β-phase Si3N4(0001) at coverages of 6.0 NH2 nm⁻² and 6.0 NH nm⁻², reaction N-H* + [Cu(iPr-amd)]2 → N-Cu2(iPr-amd)* + HiPr-amd (first ligand exchange; iPr-amd = N,N'-diisopropylacetamidinato), simulation box cross-sectional area: 1.50 nm2 by HSE06-D3(BJ)//r2SCAN+rVV10 (remark: not checked against measurements) => E_ads before reaction (negative = bound) -1.45 eV, energy of the separated products relative to the separated reactants 0.19 eV, reaction energy from separated reactants to separated products at the most favorable site found -0.17 eV, ΔE (separated reactants → adsorbed products, before desorption) -0.82 eV, E_des of the gas-phase product 1.00 eV
Ge(110) surface with each topmost Ge atom bonded to one H atom, etch step (*Ge)(*GeH)2Ge(NH2) + H2O(g) → (*Ge)(*GeH)Ge(NH2)(OH) + *GeH2 (H2O breaking the Ge-Ge chain bond), simulation box with 1.36 nm² in-plane area by HSE06-D3(BJ)//r2SCAN+rVV10 with a ωB97M-V cluster correction (remark: not checked against measurements) => E_ads of the reactant (negative if bound) -0.34 eV, product energy relative to the separated reactants 0.93 eV
F-decorated α-quartz SiO2(0001), 9.7 F per nm², etch step (*O)SiF3 + Cl(g) → *O• + SiClF3(g) (Cl• breaking the last Si-O back bond, from the Si side; once the site has reacted with 1 HF), periodic surface cell, 1.44 nm² in area by HSE06-D3(BJ)//r2SCAN+rVV10 (remark: not checked against measurements; without the halogen atom's spin-orbit coupling) => reactant adsorption energy before reaction (negative means binding) -0.16 eV, net reaction energy including product desorption, relative to the separated reactants 1.38 eV, reaction energy before product desorption, relative to the separated reactants 0.96 eV
Si(100)-2×1 with the dangling bond of every dimer atom saturated by one H, etch step (*O)(*Si)(*SiH)SiH + HCl(g) → (*O)(*SiH)SiHCl + *SiH (HCl breaking the Si-Si back bond; O inserted in one of its back bonds), simulation box with 1.18 nm² in-plane area by rev-vdW-DF2//r2SCAN+rVV10 (remark: not checked against measurements) => E_ads of the reactant (negative if bound) -0.32 eV
hydroxylated α-Al2O3(0001) slab carrying 5.1 terminal OH and 5.1 bridging OH groups per square nanometre, reaction O-H* + WF6 → O-WF5* + HF (first ligand exchange), simulation box cross-sectional area: 1.37 nm2 by rev-vdW-DF2//r2SCAN+rVV10 (remark: not checked against measurements) => E_ads before reaction (negative = bound) -0.80 eV, energy of the separated products relative to the separated reactants -0.53 eV, ΔE (separated reactants → adsorbed products, before desorption) -1.48 eV, E_des of the gas-phase product 0.94 eV